Computed values

intermetallic CeAu4Zn2 (110) surface in #139
functional: PET-MAD
adsorption energy of intact H2O from a machine-learned potential, with geometries optimized by the same potential: -1.03 eV

inverse perovskite Ti3InN
functional: r²SCAN+rVV10
calculated bandgap energy: 0.0 eV